DFT results

Q: What does DFT (PBE) give for TiSiC₂ (P3m1) ((0001) biaxial strain, ε = +3%) (remark: doubtful)?
A: The electron effective mass is 0.87 m₀.

Task: estimate the DFT (PBE) result for Ba₃SnTi₂O₉ (P4/mmm).
Answer: electron effective mass 0.67 m₀

Task: estimate the DFT (PBE) result for ZnF2 (Pbcn).
Answer: electron effective mass 0.42 m₀

Task: estimate the DFT (PBE) result for KAlMo₂O₈ (potassium aluminum molybdate) (P3̄m1) (biaxially strained by +2.4% in the (0001) plane, cell otherwise fixed) (remark: doubtful).
Answer: electron effective mass 4.13 m₀